Computed values

DFT-PBEsol gives a two-dimensional (2D) nanosheet of HfSeH2 [R-3m, rhombohedral] (2 monolayers) a hole mass (harmonic mean over directions) of 0.564 m_e.
SevenNet-l3i5 (machine-learned potential) gives the (1 0 0) plutonium oxyfluoride surface [P4/nmm, tetragonal] (d_slab = 9.8 Å) a surface energy of 0.6 J/m².
HISS predicts that a substitutional tin impurity at the germanium site (6-fold site) in OsLaGe3 [I4mm, tetragonal] (16.7% Sn doping) has a density of states within about 0.4 eV of the Fermi level of 0.284 states/eV per atom.
r2SCAN+D3(BJ)+SOC predicts that the (1 0 0) VTiAs surface [P4/nmm, tetragonal] (d_slab = 5.3 Å) has a density of states within about 0.2 eV of the Fermi level of 0.777 states/eV per atom.
SevenNet-0 (machine-learned potential) predicts that MgBeHg8S4Se6 [C2] has a bulk modulus of 44 GPa.
DFT (r2SCAN) gives AlSc6N7 [C2/m, monoclinic] a formation energy of -2.0 eV per atom.
DFT (r2SCAN) predicts that a substitutional tin impurity at the aluminum site in Al2Ag3Au8 [Cmmm, orthorhombic] (1/4 substitution) has a substitution energy of 1.2 eV.
r2SCAN+SOC predicts that a neutral Rh vacancy (4-fold site) in YRh6Si4 [P-6m2] (33-atom cell, from the pure elements) (remark: doubtful: it includes the strain energy of another functional's geometry) has a formation energy of 2.1 eV.
DFT (r2SCAN) predicts that a neutral vanadium vacancy defect in Fe2VNb [P4/mmm, tetragonal] (32-atom supercell) (remark: doubtful) has a mean outward shift of the defect site's first shell of neighbours of -0.060 Å and a largest shift of a host atom of 0.061 Å.
DFT (r2SCAN) gives La3PSe2 [Immm, orthorhombic] a volume of 28 Å³ per atom.
hybrid DFT (HSE06) predicts that Ir5Rh [Amm2] has a density of states within about 0.4 eV of the Fermi level of 0.973 states/eV per atom.
HSE06+D3(BJ) predicts that ReW4S9Te [Cm, monoclinic] (remark: doubtful) has a calculated band gap of 0.3 eV.
hybrid DFT (HSE06) gives neutral calcium on the ruthenium site in Zn3RuCa2 [R-3m, rhombohedral] (24-atom supercell) a density of states within about 0.4 eV of the Fermi level of 0.434 states/eV per atom.
MACE-MPA-0 (machine-learned potential) gives Pt3Nb [I4/mmm, tetragonal] an elastic constant C44 of 148.8 GPa and a Poisson's ratio (Hill average) of 0.317.
DFT-PBEsol predicts that a substitutional gold impurity at the copper site (site 2 of 3) in Ga3Cu4MgCa2 [C222, orthorhombic] (1/12 substitution) has a density of states within about 0.4 eV of the Fermi level of 0.464 states/eV per atom.
hybrid DFT (HSE06) predicts that the (0 1 0) ordered NaCl0.8Br0.2 surface [C2/m, monoclinic] (d_slab = 4.0 Å) has a calculated smallest direct gap of 5.466 eV.
r2SCAN-L predicts that a neutral nitrogen vacancy defect (next to 3 Mo and 3 V) in Mo3VN4 [P-6m2, hexagonal] (32-atom supercell) has a density of states within about 0.4 eV of the Fermi level of 0.434 states/eV per atom.
DFT-PBEsol gives a neutral Mn-on-Yb antisite in Yb2MnSe4 [Fd-3m] (28-atom cell, from the pure elements) (remark: doubtful) a formation energy of 2.9 eV.
DFT (r2SCAN) gives the (100) surface of YIrPtSi2 [P4/nmm] (6.1 Å film) a density of states within about 0.2 eV of the Fermi level of 0.769 states/eV per atom.
DFT (r2SCAN) predicts that a neutral native oxygen interstitial in IrLi6KO6 [R-3m, rhombohedral] (supercell size: 28 atoms, reference: pure elements) has a formation energy of 0.8 eV.
r2SCAN+D3(BJ)-ATM gives a substitutional lutetium impurity at the titanium site in barium orthotitanate [P21/c, monoclinic] (1/4 substitution) a net spin moment of the cell of 1 μB and a largest spin moment on one atom of 0.523 μB.
hybrid DFT (HSE06) gives a neutral aluminum vacancy defect (site 3 of 3) in Al3Ga3P4As2 [P3m1, trigonal] (48-atom supercell) (remark: doubtful: the moment doesn't fit the electron count, so bands are partly filled on this k-mesh) a calculated widest gap near the Fermi level of 0.914 eV, a calculated gap between filled and empty levels of 0.000 eV, a net spin moment of the cell of 1.5 μB and a largest spin moment on one atom of 0.316 μB.
vdW-DF-cx predicts that a neutral selenium vacancy defect in Bi4SeS2 [R-3m, rhombohedral] (supercell size: 28 atoms, reference: pure elements) (remark: doubtful: it includes the strain energy of another functional's geometry) has a formation energy of 2.3 eV.
DFT (LDA) predicts that the (10-10) Bi2ZnSc6 surface [P-62m, hexagonal] (d_slab = 20.2 Å) (remark: doubtful: it includes the strain energy of another functional's geometry) has a surface energy of 1.1 J/m².
TM predicts that ZnCaSbH [R-3m, rhombohedral] (remark: doubtful: it includes the strain energy of another functional's geometry) has a formation energy of -0.5 eV per atom.
hybrid DFT (HSE06) gives a substitutional bromine impurity at the sulfur site in Sc3Te2S2 [P-1, triclinic] (1/10 substitution) (remark: doubtful: it includes the strain energy of another functional's geometry) a substitution energy of 1.6 eV.
r2SCAN+rVV10 predicts that a substitutional silicon impurity at the carbon site (next to 1 Al and 3 W) in AlWC2 [P3m1, trigonal] (1/18 substitution) has a density of states within about 0.4 eV of the Fermi level of 0.295 states/eV per atom.
DFT (r2SCAN) gives the (0 1 0) Cs2NH5 surface [Cm, monoclinic] (d_slab = 4.4 Å) a surface energy of 0.1 J/m².
GAM predicts that diiron carbide [Pbcm, orthorhombic] has a calculated band gap of 0.0 eV.
r2SCAN+D3(BJ) predicts that a neutral native sulfur interstitial in arsenic monosulfide [P212121, orthorhombic] (32-atom supercell, As-rich conditions) (remark: doubtful: it includes the strain energy of another functional's geometry) has a formation energy of 0.0 eV.
DFT-PBEsol gives Cu2AgAu2Pd2 [C2/m, monoclinic] a bulk modulus of 172 GPa.
MACE-MPA-0+D3(BJ) (machine-learned potential) gives Zn2Sn4Cd2O7N [P1, triclinic] (dopants on mutually distant sites) an interaction energy of the pair (negative for attraction) of 0.025 eV.